Task: estimate the r²SCAN+rVV10 result for a free-standing (112) slab of tetragonal (P42/nmc) ZrO2 with 8 cation layers (Miller indices referred to a 3.6 × 3.6 × 5.2 Å cell, under -1.5% biaxial strain, clean surfaces) (remark: not checked against measurements).
Answer: spacing between cation layers 1 and 2 (counted from the surface, mean of both faces) 1.588 Å, spacing between cation layers 2 and 3 (counted from the surface, mean of both faces) 1.969 Å, spacing between cation layers 3 and 4 (counted from the surface, mean of both faces) 1.853 Å and spacing between cation layers 4 and 5 (counted from the surface, mean of both faces) 1.823 Å

Task: estimate the r²SCAN+rVV10 result for a vacuum-separated HfO2 (001) slab containing 8 cation planes and constructed from the non-centrosymmetric orthorhombic structure (space group Pca2_1) (c as polar axis, F⁻ bound to the positive polar surface and F on O sites of the negative one, areal density 1 per 26 Å² each) (remark: not checked against measurements).
Answer: spacing between cation layers 1 and 2 (counted from the polarization's positive face) 2.382 Å, spacing between cation layers 2 and 3 (counted from the polarization's positive face) 2.500 Å, spacing between cation layers 3 and 4 (counted from the polarization's positive face) 2.506 Å, spacing between cation layers 4 and 5 (counted from the polarization's positive face) 2.515 Å, spacing between cation layers 5 and 6 (counted from the polarization's positive face) 2.513 Å and spacing between cation layers 6 and 7 (counted from the polarization's positive face) 2.531 Å